Relaxed structures from a DFT study of Zn on Ga's site at the Sb core of the 30° Shockley partial in GaSb (F-43m)

They can include metastable forms and reference structures, such as a clean host or a free molecule. Learned potentials proposed many of the starting structures, and made any amorphous part.

The defect in the dipole's cell (Ga287Sb288Zn, charge +1), relaxed in r2SCAN:
576
Lattice="23.1983 -21.2788 1.0439 21.9976 21.2788 -0.9209 0 0 17.3492" pbc="T T T"
Sb 13.514 10.178 -0.393
Ga 16.038 11.05 -0.255
Ga 31.075 11.069 -0.312
Sb 18.595 6.63 -0.205
Sb 26.126 6.624 -0.168
Ga 21.104 7.505 -0.169
Ga 28.622 7.504 -0.223
Sb 21.08 10.164 -0.184
Sb 28.591 10.157 -0.23
Ga 23.586 11.043 -0.178
Sb 16.068 13.717 -0.223
Ga 18.589 14.594 -0.151
Ga 26.089 14.587 -0.169
Ga 18.646 3.97 -0.134
Ga 26.198 3.97 -0.107
Sb 23.59 13.703 -0.139
Sb 26.119 17.244 -0.086
Sb 18.659 17.255 -0.058
Ga 21.18 18.154 -0.033
Sb 13.984 -0.486 0.11
Ga 16.424 0.425 0.068
Ga 23.825 0.429 0.05
Ga 14.045 -3.121 0.32
Ga 29.068 -3.096 0.265
Sb 31.694 -7.502 0.433
Sb 34.228 -3.879 0.433
Ga 11.61 -6.813 0.504
Ga 34.212 -6.566 0.534
Sb 11.632 -4.203 0.509
Sb 9.079 -7.578 0.639
Ga 6.608 -3.128 0.77
Ga 36.773 -3.04 0.928
Sb 6.636 -0.453 0.946
Ga 4.207 0.483 1.056
Sb 44.598 -0.457 1.184
Ga 42.122 0.446 1.253
Sb 4.569 3.123 1.306
Sb 36.937 -0.395 1.416
Ga 7.129 3.986 1.366
Sb 7.183 6.649 1.479
Ga 37.319 4.056 1.625
Sb 37.358 6.694 1.665
Ga 9.72 7.502 1.686
Ga 12.256 11.095 1.749
Sb 12.352 3.029 1.81
Sb 34.834 3.217 1.83
Ga 32.362 7.566 1.802
Sb 32.341 10.204 1.828
Ga 14.855 3.962 1.932
Sb 14.804 6.627 1.853
Sb 29.887 6.635 1.936
Ga 17.319 7.509 1.948
Sb 17.306 10.172 1.928
Ga 27.337 11.037 1.947
Sb 10.363 -0.673 2.006
Ga 29.948 3.979 2.006
Sb 22.367 6.623 2.009
Ga 24.869 7.502 2.001
Sb 24.838 10.158 1.988
Ga 19.82 11.049 1.982
Sb 19.837 13.711 2.022
Sb 27.33 13.689 1.981
Ga 22.347 14.595 2.039
Sb 32.523 -0.437 2.131
Sb 19.932 3.088 2.058
Sb 27.462 3.088 2.064
Ga 22.434 3.967 2.073
Sb 22.401 17.254 2.133
Ga 24.907 18.152 2.108
Sb 25.132 -0.453 2.209
Ga 12.749 0.416 2.243
Ga 20.093 0.437 2.243
Ga 27.624 0.434 2.167
Ga 22.768 -17.265 2.348
Sb 17.609 -0.45 2.286
Sb 20.265 -18.167 2.386
Sb 22.839 -14.61 2.435
Ga 25.351 -13.725 2.443
Ga 22.834 -6.641 2.443
Sb 22.771 -3.985 2.37
Ga 17.752 -3.104 2.399
Ga 25.275 -3.107 2.375
Ga 17.852 -13.708 2.5
Sb 17.857 -11.058 2.526
Sb 25.374 -11.066 2.476
Ga 20.356 -10.176 2.478
Ga 27.89 -10.187 2.521
Sb 20.332 -7.522 2.459
Sb 27.881 -7.527 2.494
Ga 15.318 -6.664 2.543
Sb 15.274 -4.016 2.486
Sb 30.355 -3.979 2.477
Ga 32.864 -3.055 2.53
Ga 30.396 -6.64 2.575
Ga 10.339 -3.257 2.616
Sb 32.941 -11.096 2.684
Ga 12.851 -10.218 2.665
Sb 12.835 -7.577 2.694
Sb 35.477 -7.503 2.737
Ga 34.811 0.705 2.668
Ga 7.825 -6.712 2.825
Sb 7.842 -4.07 2.885
Ga 38.008 -6.657 2.978
Ga 8.115 0.447 2.997
Sb 38.065 -3.993 3.072
Ga 40.612 -3.128 3.162
Sb 3.044 -0.458 3.226
Ga 0.573 0.457 3.293
Sb 40.89 -0.473 3.406
Ga 38.421 0.393 3.517
Sb 8.432 3.066 3.526
Sb 38.541 3.085 3.74
Ga 11.006 3.875 3.906
Sb 10.993 6.569 3.886
Ga 36.114 7.56 3.853
Sb 13.514 10.176 3.945
Ga 33.629 4.17 3.99
Sb 33.592 6.777 3.983
Ga 13.513 7.494 3.996
Ga 31.094 11.057 4.022
Sb 16.143 3.085 4.15
Sb 18.591 6.626 4.134
Ga 28.633 7.517 4.11
Sb 28.597 10.169 4.106
Ga 16.035 11.056 4.084
Sb 16.057 13.725 4.119
Sb 31.21 3.091 4.159
Ga 18.656 3.966 4.209
Ga 26.201 3.969 4.228
Sb 26.138 6.625 4.166
Ga 21.101 7.504 4.169
Sb 21.082 10.165 4.152
Ga 23.588 11.047 4.159
Sb 23.601 13.708 4.196
Ga 18.579 14.594 4.193
Ga 26.106 14.595 4.166
Sb 26.158 17.256 4.246
Ga 31.28 0.409 4.31
Sb 23.709 3.087 4.252
Sb 18.639 17.255 4.295
Ga 21.156 18.151 4.313
Sb 21.396 -0.45 4.395
Sb 28.809 -0.455 4.39
Ga 16.289 0.437 4.424
Ga 23.881 0.434 4.372
Sb 24 -18.159 4.514
Ga 26.524 -17.26 4.524
Ga 21.512 -3.105 4.531
Sb 13.787 -0.479 4.538
Ga 19.022 -17.272 4.571
Sb 26.6 -14.603 4.617
Ga 21.588 -13.724 4.611
Sb 21.605 -11.065 4.644
Ga 24.112 -10.183 4.641
Sb 24.093 -7.526 4.621
Ga 26.604 -6.65 4.648
Ga 19.08 -6.646 4.631
Sb 19.021 -3.992 4.563
Sb 26.546 -3.994 4.567
Ga 14.012 -3.126 4.646
Ga 29.053 -3.1 4.608
Sb 19.088 -14.614 4.651
Ga 29.126 -13.725 4.68
Sb 29.16 -11.06 4.704
Ga 16.61 -10.185 4.707
Sb 16.587 -7.537 4.695
Sb 14.121 -11.085 4.8
Ga 31.686 -10.178 4.825
Sb 31.699 -7.5 4.769
Sb 34.248 -3.881 4.767
Ga 11.55 -6.649 4.85
Ga 34.22 -6.567 4.867
Sb 11.522 -3.981 4.863
Sb 9.073 -7.574 4.977
Ga 6.672 -3.142 5.101
Ga 36.815 -3.082 5.245
Sb 6.915 -0.475 5.214
Ga 34.897 0.699 5.182
Ga 4.419 0.454 5.341
Sb 44.508 -0.458 5.56
Ga 42.029 0.449 5.643
Sb 4.598 3.113 5.632
Sb 37.182 -0.465 5.7
Ga 7.145 3.98 5.691
Sb 7.194 6.645 5.804
Ga 37.345 4.061 5.921
Sb 37.367 6.697 6
Ga 9.728 7.496 6.018
Sb 34.875 3.197 6.081
Ga 12.256 11.096 6.086
Sb 12.318 3.023 6.181
Sb 14.794 6.615 6.199
Ga 32.355 7.575 6.186
Sb 32.341 10.211 6.187
Ga 14.844 3.945 6.287
Ga 29.939 3.985 6.306
Sb 22.372 6.625 6.343
Sb 29.88 6.64 6.275
Ga 17.314 7.501 6.287
Ga 24.873 7.502 6.333
Sb 17.304 10.166 6.262
Sb 24.839 10.157 6.324
Ga 19.82 11.043 6.318
Ga 27.338 11.033 6.286
Sb 27.326 13.685 6.325
Sb 32.746 -0.381 6.413
Sb 19.943 3.091 6.397
Sb 27.456 3.089 6.405
Ga 22.443 3.969 6.41
Sb 19.842 13.705 6.355
Ga 22.352 14.594 6.371
Ga 24.92 18.158 6.431
Ga 20.124 0.439 6.536
Sb 22.413 17.254 6.458
Sb 17.645 -0.455 6.555
Sb 25.099 -0.457 6.576
Ga 27.577 0.434 6.55
Sb 20.249 -18.165 6.73
Ga 22.757 -17.263 6.691
Sb 22.77 -3.988 6.715
Ga 17.758 -3.109 6.72
Ga 25.272 -3.109 6.716
Sb 22.832 -14.607 6.776
Ga 17.86 -13.707 6.833
Ga 25.344 -13.716 6.784
Sb 25.375 -11.058 6.814
Ga 20.358 -10.176 6.819
Sb 20.332 -7.523 6.804
Sb 27.891 -7.515 6.831
Ga 22.833 -6.644 6.785
Sb 15.277 -4.013 6.803
Sb 30.378 -3.956 6.808
Ga 12.573 0.417 6.755
Sb 17.861 -11.059 6.868
Ga 27.893 -10.178 6.861
Ga 15.324 -6.666 6.864
Ga 30.409 -6.622 6.908
Ga 32.893 -3.017 6.852
Sb 32.944 -11.101 7.018
Ga 12.852 -10.222 6.968
Sb 12.84 -7.582 6.963
Sb 35.471 -7.502 7.079
Ga 10.312 -3.257 7.143
Ga 7.821 -6.721 7.17
Ga 38 -6.654 7.33
Sb 7.819 -4.082 7.261
Sb 38.044 -3.988 7.439
Ga 40.585 -3.116 7.514
Sb 3.11 -0.45 7.485
Ga 7.942 0.48 7.502
Ga 0.634 0.458 7.568
Sb 10.295 -0.665 7.754
Sb 40.765 -0.452 7.804
Sb 8.398 3.092 7.886
Ga 38.276 0.482 7.954
Sb 38.511 3.141 8.091
Sb 10.984 6.579 8.231
Ga 36.112 7.567 8.188
Ga 10.987 3.89 8.277
Ga 33.644 4.009 8.302
Sb 33.627 6.666 8.309
Ga 13.507 7.497 8.339
Sb 13.514 10.178 8.282
Sb 28.592 10.158 8.445
Ga 16.039 11.05 8.42
Ga 31.076 11.069 8.362
Sb 16.165 3.085 8.492
Sb 31.177 3.12 8.485
Ga 18.666 3.978 8.545
Sb 18.6 6.635 8.472
Sb 26.127 6.625 8.506
Ga 21.109 7.509 8.506
Ga 28.623 7.505 8.452
Sb 21.082 10.167 8.491
Ga 23.589 11.046 8.497
Sb 16.068 13.716 8.451
Sb 23.592 13.705 8.536
Ga 18.589 14.594 8.523
Ga 26.093 14.59 8.506
Ga 31.407 0.477 8.556
Sb 23.706 3.085 8.594
Ga 26.2 3.971 8.568
Sb 26.123 17.247 8.588
Sb 18.659 17.255 8.617
Ga 21.18 18.154 8.642
Sb 21.343 -0.45 8.745
Sb 28.914 -0.445 8.69
Ga 16.463 0.445 8.73
Ga 23.831 0.43 8.725
Sb 24.014 -18.159 8.841
Sb 14.018 -0.48 8.815
Ga 19.017 -17.268 8.918
Ga 26.536 -17.263 8.85
Sb 26.606 -14.605 8.945
Sb 19.005 -3.988 8.903
Sb 26.558 -3.985 8.903
Ga 21.499 -3.104 8.868
Ga 29.069 -3.096 8.94
Sb 19.084 -14.61 8.993
Ga 21.585 -13.723 8.953
Ga 29.133 -13.735 9.012
Sb 21.609 -11.065 8.983
Sb 29.162 -11.067 9.038
Ga 16.598 -10.187 9.044
Ga 24.115 -10.181 8.981
Sb 16.571 -7.536 9.034
Sb 24.101 -7.522 8.959
Ga 19.065 -6.643 8.97
Ga 26.613 -6.643 8.984
Ga 14.043 -3.142 8.982
Sb 14.098 -11.063 9.139
Sb 31.693 -7.501 9.106
Sb 34.227 -3.879 9.108
Ga 31.684 -10.179 9.158
Ga 11.614 -6.821 9.181
Ga 34.211 -6.565 9.207
Sb 11.63 -4.208 9.191
Sb 9.081 -7.578 9.315
Ga 6.613 -3.126 9.448
Ga 36.772 -3.04 9.602
Sb 6.66 -0.449 9.617
Ga 4.222 0.482 9.726
Sb 44.597 -0.457 9.859
Ga 42.121 0.446 9.928
Sb 4.573 3.124 9.981
Sb 36.936 -0.395 10.091
Ga 7.133 3.988 10.054
Sb 7.184 6.651 10.153
Ga 37.318 4.056 10.3
Sb 37.358 6.694 10.341
Ga 9.72 7.507 10.361
Ga 12.256 11.097 10.423
Sb 12.356 3.037 10.509
Sb 34.834 3.217 10.505
Sb 14.807 6.631 10.532
Ga 32.362 7.567 10.477
Sb 32.342 10.206 10.503
Ga 14.861 3.967 10.623
Sb 29.887 6.636 10.611
Ga 17.322 7.512 10.626
Sb 17.308 10.174 10.603
Ga 27.339 11.039 10.622
Sb 10.385 -0.667 10.683
Sb 19.937 3.091 10.739
Sb 27.462 3.089 10.74
Ga 22.438 3.969 10.75
Ga 29.949 3.98 10.681
Sb 22.37 6.625 10.684
Ga 24.871 7.504 10.676
Sb 24.84 10.16 10.663
Ga 19.821 11.051 10.657
Sb 19.838 13.712 10.697
Sb 27.333 13.692 10.656
Ga 22.348 14.596 10.714
Sb 32.522 -0.437 10.806
Ga 27.624 0.434 10.843
Sb 22.403 17.255 10.806
Ga 24.91 18.153 10.783
Sb 25.132 -0.453 10.886
Ga 12.769 0.427 10.95
Ga 20.096 0.439 10.912
Ga 22.768 -17.265 11.023
Sb 22.772 -3.985 11.047
Ga 25.275 -3.107 11.05
Sb 17.613 -0.447 10.961
Sb 20.265 -18.167 11.061
Sb 22.839 -14.609 11.111
Ga 25.351 -13.725 11.119
Sb 20.332 -7.521 11.136
Ga 22.834 -6.641 11.118
Ga 17.752 -3.102 11.07
Ga 17.852 -13.708 11.175
Sb 17.858 -11.058 11.202
Sb 25.374 -11.066 11.151
Ga 20.356 -10.176 11.153
Ga 27.89 -10.187 11.196
Sb 27.881 -7.527 11.169
Ga 15.318 -6.66 11.212
Ga 30.396 -6.64 11.25
Sb 15.273 -4.01 11.16
Sb 30.355 -3.979 11.152
Ga 32.864 -3.055 11.205
Ga 12.851 -10.214 11.341
Ga 10.347 -3.254 11.304
Ga 34.81 0.705 11.343
Sb 32.941 -11.092 11.354
Sb 12.835 -7.572 11.376
Sb 35.477 -7.501 11.411
Ga 7.829 -6.709 11.502
Sb 7.848 -4.066 11.562
Ga 38.008 -6.656 11.652
Sb 38.065 -3.993 11.746
Ga 8.127 0.458 11.678
Ga 40.612 -3.128 11.836
Sb 3.053 -0.457 11.896
Ga 0.58 0.456 11.964
Sb 40.889 -0.473 12.081
Ga 38.42 0.393 12.191
Sb 8.449 3.076 12.205
Sb 38.541 3.085 12.414
Ga 36.114 7.562 12.528
Ga 11.024 3.898 12.619
Sb 10.993 6.585 12.554
Sb 13.516 10.182 12.619
Ga 33.629 4.171 12.665
Sb 33.592 6.778 12.658
Ga 13.512 7.502 12.675
Ga 31.095 11.062 12.697
Sb 16.14 3.084 12.837
Sb 31.21 3.091 12.834
Sb 18.592 6.628 12.811
Sb 26.138 6.626 12.841
Ga 21.101 7.506 12.844
Ga 28.633 7.519 12.785
Sb 21.082 10.166 12.827
Sb 28.598 10.171 12.781
Ga 23.589 11.048 12.834
Ga 16.036 11.06 12.759
Sb 16.059 13.728 12.793
Ga 26.107 14.596 12.841
Sb 23.709 3.087 12.929
Ga 18.65 3.968 12.886
Ga 26.202 3.969 12.903
Sb 23.602 13.709 12.871
Ga 18.581 14.596 12.867
Sb 26.161 17.257 12.92
Ga 23.876 0.434 13.047
Ga 31.28 0.409 12.985
Sb 18.64 17.257 12.969
Ga 21.158 18.152 12.987
Sb 28.808 -0.455 13.066
Sb 21.389 -0.449 13.071
Ga 16.268 0.428 13.088
Sb 24.002 -18.159 13.187
Ga 19.022 -17.271 13.246
Ga 26.526 -17.261 13.2
Sb 19.015 -3.988 13.24
Sb 26.546 -3.993 13.242
Ga 21.507 -3.103 13.205
Sb 13.778 -0.452 13.245
Sb 19.089 -14.614 13.327
Sb 26.602 -14.604 13.292
Ga 21.588 -13.723 13.286
Sb 21.605 -11.065 13.32
Ga 24.112 -10.183 13.316
Sb 24.093 -7.525 13.297
Ga 26.604 -6.65 13.323
Ga 19.077 -6.642 13.305
Ga 14.016 -3.087 13.31
Ga 29.053 -3.101 13.284
Ga 29.128 -13.727 13.358
Sb 29.161 -11.061 13.379
Ga 16.608 -10.179 13.381
Sb 16.584 -7.53 13.37
Sb 31.7 -7.5 13.443
Sb 34.248 -3.881 13.442
Sb 14.121 -11.083 13.476
Ga 31.686 -10.178 13.499
Ga 11.55 -6.626 13.528
Ga 34.22 -6.567 13.542
Sb 11.527 -3.958 13.558
Sb 9.076 -7.569 13.653
Ga 6.674 -3.139 13.778
Ga 36.816 -3.082 13.919
Sb 6.923 -0.474 13.893
Ga 34.897 0.699 13.857
Ga 4.426 0.453 14.013
Sb 44.511 -0.458 14.231
Ga 42.032 0.449 14.316
Sb 4.6 3.112 14.306
Sb 37.182 -0.465 14.375
Ga 7.148 3.972 14.371
Sb 7.197 6.641 14.479
Ga 37.345 4.061 14.595
Sb 37.368 6.698 14.674
Ga 9.73 7.5 14.692
Sb 12.304 2.988 14.836
Sb 34.876 3.198 14.755
Ga 12.256 11.097 14.761
Sb 14.796 6.618 14.871
Sb 29.88 6.641 14.95
Ga 32.355 7.577 14.86
Sb 17.305 10.169 14.937
Sb 32.341 10.213 14.861
Ga 14.797 3.948 14.952
Ga 29.939 3.985 14.98
Sb 22.37 6.624 15.018
Ga 17.311 7.505 14.962
Ga 24.871 7.5 15.008
Sb 24.837 10.156 14.999
Ga 19.82 11.045 14.992
Ga 27.336 11.032 14.961
Sb 19.843 13.707 15.029
Sb 27.324 13.682 15
Ga 22.352 14.595 15.046
Sb 32.746 -0.381 15.088
Sb 19.938 3.089 15.072
Sb 27.456 3.089 15.08
Ga 22.438 3.967 15.085
Sb 22.413 17.255 15.132
Ga 24.92 18.158 15.105
Sb 17.627 -0.449 15.234
Ga 20.108 0.436 15.212
Ga 27.575 0.433 15.225
Sb 25.096 -0.456 15.251
Sb 20.25 -18.165 15.404
Ga 22.758 -17.264 15.365
Sb 22.766 -3.987 15.389
Ga 17.745 -3.102 15.395
Ga 25.269 -3.109 15.391
Zn 12.556 0.424 15.426
Sb 22.833 -14.607 15.45
Ga 17.859 -13.704 15.507
Ga 25.345 -13.717 15.458
Sb 17.859 -11.054 15.542
Sb 25.376 -11.058 15.488
Ga 20.357 -10.174 15.493
Ga 27.894 -10.178 15.535
Sb 20.329 -7.52 15.479
Sb 27.891 -7.516 15.505
Ga 15.32 -6.652 15.538
Ga 22.831 -6.642 15.459
Sb 15.264 -4.001 15.476
Sb 30.378 -3.957 15.483
Ga 32.894 -3.017 15.527
Ga 12.851 -10.216 15.641
Sb 12.838 -7.576 15.636
Ga 30.41 -6.623 15.583
Sb 32.944 -11.098 15.693
Sb 35.472 -7.501 15.753
Ga 7.817 -6.721 15.844
Ga 10.295 -3.213 15.836
Sb 7.819 -4.085 15.936
Ga 38 -6.653 16.004
Sb 38.045 -3.987 16.114
Ga 40.586 -3.116 16.188
Sb 3.11 -0.45 16.156
Ga 7.951 0.449 16.196
Ga 0.634 0.458 16.241
Sb 10.315 -0.632 16.44
Sb 40.767 -0.452 16.477
Ga 38.278 0.482 16.628
Sb 8.396 3.076 16.561
Sb 38.512 3.142 16.766
Ga 10.989 3.893 16.908
Sb 10.981 6.581 16.906
Ga 36.112 7.567 16.862
Ga 33.644 4.01 16.977
Sb 33.627 6.666 16.983
Ga 13.504 7.498 17.008
Ga 31.407 0.476 17.23
Sb 16.147 3.071 17.15
Sb 31.177 3.12 17.16
Sb 23.704 3.084 17.268
Sb 21.335 -0.45 17.42
Sb 28.913 -0.446 17.363
Sb 24.014 -18.159 17.515
Ga 26.536 -17.264 17.523
Ga 21.494 -3.103 17.543
Ga 19.018 -17.268 17.591
Sb 26.607 -14.606 17.619
Ga 21.586 -13.723 17.626
Sb 24.101 -7.522 17.632
Ga 19.062 -6.64 17.645
Sb 18.999 -3.985 17.575
Sb 26.557 -3.985 17.576
Sb 19.084 -14.609 17.667
Ga 29.135 -13.736 17.684
Sb 21.608 -11.064 17.657
Sb 29.162 -11.068 17.713
Ga 16.596 -10.182 17.718
Ga 24.115 -10.18 17.654
Sb 16.567 -7.53 17.707
Ga 26.612 -6.643 17.658
Sb 14.098 -11.063 17.811
Ga 31.685 -10.181 17.834
